| Crystal | Method | Shortest bond from adsorbate C to surface Cu [Å] | Shortest bond from adsorbate O to surface Cu [Å] | Longest C-C bond length within the adsorbate [Å] | Longest C-O bond length within the adsorbate [Å] |
|---|---|---|---|---|---|
| CH₃C(O)CHC(CH₂)O/Cu(111) | rev-vdW-DF2 | 2.15 | 2.04 | 1.51 | 1.33 |